DFT results

compound & space group & case & method & remark & result \\
\hline
orthorhombic SrPd$_2$AsP$_3$ & No. 44 & ε$_{biax}$ = -1.6% in the (010) plane & r2SCAN meta-GGA & - & atomic volume 20 Å^3/atom \\
rhombohedral MgCd$_2$Hg$_2$Se$_5$ & No. 160 & - & r2SCAN meta-GGA & - & hole eff. mass (directional harmonic avg.) 0.128 mₑ \\
tetragonal Ti$_2$Pd$_4$Ni$_2$B & No. 139 & - & HSE06 hybrid DFT & doubtful & atomic volume 13 Å^3/atom \\
La4Rh4AlIn & C2/m & - & SevenNet-l3i5 (machine-learned potential) & - & E$_f$ -0.8 eV atom⁻¹ \\
hexagonal SnC & No. 194 & - & GW (G0W0@r2SCAN) & - & calculated direct gap E$_g$,dir 0.434 eV \\
monoclinic Be$_2$Ge$_2$P$_3$Bi & No. 5 & - & DFT (PBEsol) & - & bulk modulus B$_0$ 76 GPa \\
cubic perovskite TlNiF$_3$ & - & - & HSE06 hybrid DFT & not the ground state & calculated VBM–CBM gap 4.3 eV \\
MgGeZn2O4 & I-42m & - & DFT (PBEsol) & doubtful & hole eff. mass (directional harmonic avg.) 1.503 mₑ \\